Computed values

monoclinic Al₂Ba₃Te₆ (C2/c) by r²SCAN+rVV10 shifted to the HSE06 gap -> refractive index at 589 nm (along c) 2.69, refractive index at 589 nm (along b) 2.73, refractive index at 589 nm (along a) 2.77
trigonal AtBr₂K₃ (P3̄m1) by r²SCAN+rVV10 -> mean Bader basin volume (K) 22.5 Å³, mean Bader basin volume (At) 64.3 Å³, mean Bader basin volume (Br) 49.3 Å³
cubic FeInRh₂ (Fm3̄m) by r2SCAN -> volume 14.9 Å³ per atom
tetragonal FeO₄Rb₂Tl (I4̄) by r²SCAN+U -> mean Bader charge (Rb) 0.85 e, mean Bader charge (Tl) 1.43 e, mean Bader charge (Fe) 1.78 e, mean Bader charge (O) -1.23 e